Calculated properties

When an O atom (bonded to 1 In, 1 Ga and 2 Zn; 3.15 Å from the defect) at an O vacancy holding two H (charge +2; as one H on metal and a hydroxyl; the missing O was bonded to 1 Ga and 3 Zn; nearest metals Zn at 1.8 Å, Zn at 1.9 Å, Zn at 2.7 Å, Ga at 3.1 Å and In at 3.4 Å) in amorphous InGaZnO4 is calculated with HSE06 on r2SCAN geometries (remark: such values missed their lab check; a learned potential made the glass; the sign means little, as η is near 1), the quadrupole coupling C_Q of ¹⁷O is 2.10 MHz.